{"formula": "C1 Mo4 N4 Ta1", "sg": "P3m1, No. 156", "case": "neutral V_N (site 3 of 4), 40-atom supercell", "xc": "r2SCAN", "average nearest-neighbor outward relaxation at the defect site [Å]": -0.006, "largest displacement of a host atom [Å]": 0.094}
{"formula": "Co2 Cu1 Ni1", "sg": "P3m1, No. 156", "case": "neutral Ni_Cu, 36-atom supercell", "xc": "PBEsol", "average nearest-neighbor outward relaxation at the defect site [Å]": -0.009, "largest displacement of a host atom [Å]": 0.017}
{"formula": "Ni2 P2 Sc1", "sg": "I4/mmm, No. 139", "case": "neutral Ni_Sc, 25-atom supercell", "xc": "r2SCAN", "average nearest-neighbor outward relaxation at the defect site [Å]": 0.009, "largest displacement of a host atom [Å]": 0.101}
{"formula": "As1 Ga7 P4 Sb2", "sg": "Cm, No. 8", "case": "neutral V_Ga (site 2 of 7), 28-atom supercell", "xc": "r2SCAN", "average nearest-neighbor outward relaxation at the defect site [Å]": -0.071, "largest displacement of a host atom [Å]": 0.117}
{"formula": "Pb7 S2 Se3 Te2", "sg": "P-1, No. 2", "case": "neutral Te_Se (site 2 of 2), 28-atom supercell", "xc": "r2SCAN", "average nearest-neighbor outward relaxation at the defect site [Å]": 0.091, "largest displacement of a host atom [Å]": 0.106}
{"formula": "Ti2Nb4CN5", "sg": "P1", "case": "neutral Nb vacancy (site 1 of 4), 36-atom cell", "xc": "r2SCAN", "average nearest-neighbor outward relaxation at the defect site [Å]": 0.041, "largest displacement of a host atom [Å]": 0.179}
{"formula": "As2 Ga1 Se3 Y6", "sg": "C2/m, No. 12", "case": "neutral As_Se (site 1 of 2), 36-atom supercell", "xc": "r2SCAN", "average nearest-neighbor outward relaxation at the defect site [Å]": -0.054, "largest displacement of a host atom [Å]": 0.068}
{"formula": "C1 N5 Ta2 W4", "sg": "P3m1, No. 156", "case": "neutral V_N (site 5 of 5), 48-atom supercell", "xc": "r2SCAN", "average nearest-neighbor outward relaxation at the defect site [Å]": -0.001, "largest displacement of a host atom [Å]": 0.044}
{"formula": "ordered In₀.₆₂₅Ga₀.₃₇₅Te", "sg": "I4/mmm, No. 139", "case": "neutral V_Ga (site 2 of 2), 32-atom supercell", "xc": "r2SCAN", "average nearest-neighbor outward relaxation at the defect site [Å]": 0.064, "largest displacement of a host atom [Å]": 0.077}
{"formula": "Sb2 Sn2 Te5", "sg": "Cm, No. 8", "case": "neutral V_Sb (site 1 of 2), 36-atom supercell", "xc": "PBEsol", "average nearest-neighbor outward relaxation at the defect site [Å]": 0.036, "largest displacement of a host atom [Å]": 0.569}
{"formula": "SrPdZnGa", "sg": "R3m", "case": "neutral Pd vacancy, 32-atom cell", "xc": "r2SCAN", "average nearest-neighbor outward relaxation at the defect site [Å]": -0.035, "largest displacement of a host atom [Å]": 0.199}
{"formula": "ScSnF5", "sg": "C2/c", "case": "neutral F vacancy (next to 1 Sc and 1 Sn), 28-atom cell", "xc": "PBEsol", "average nearest-neighbor outward relaxation at the defect site [Å]": -0.200, "largest displacement of a host atom [Å]": 0.471}
{"formula": "Sc2IrCu", "sg": "P4/mmm", "case": "neutral Ir-on-Cu antisite, 32-atom cell", "xc": "r2SCAN", "average nearest-neighbor outward relaxation at the defect site [Å]": -0.011, "largest displacement of a host atom [Å]": 0.012}
{"formula": "B1 Cl1 Cu1 H4 O4", "sg": "P4/n, No. 85", "case": "neutral Cl_Cu, 44-atom supercell", "xc": "r2SCAN", "average nearest-neighbor outward relaxation at the defect site [Å]": 0.156, "largest displacement of a host atom [Å]": 0.436}
{"formula": "V5RhSi2", "sg": "P-4m2", "case": "neutral V vacancy (site 1 of 2), 32-atom cell", "xc": "r2SCAN", "average nearest-neighbor outward relaxation at the defect site [Å]": -0.004, "largest displacement of a host atom [Å]": 0.100}
{"formula": "Pt3 S1 Se2 Te3", "sg": "Cm, No. 8", "case": "neutral V_Se (site 2 of 2), 27-atom supercell", "xc": "r²SCAN+rVV10", "average nearest-neighbor outward relaxation at the defect site [Å]": 0.095, "largest displacement of a host atom [Å]": 0.232}